Computed values

PBEsol ΔSCF on r2SCAN+rVV10 geometries predicts that a surface Co atom (bonded to 9 Co, and to O of the adsorbate; 0.1 Å below the adsorbate-free surface's top heavy atom; one of 2 alike) beside intact adsorbed MoOCl4 on pristine Co(0001) (surface coverage 1.19 nm⁻²) (remark: its lab check passed, but had no case like this; its calibration, in a metal, may not carry over; at best metastable, as a reacted form is lower; about the mean of a spin-split line) has a binding energy of the Co 2p3/2 photoemission line (zero at the Fermi level, calibrated using one measured line) of 778.27 eV.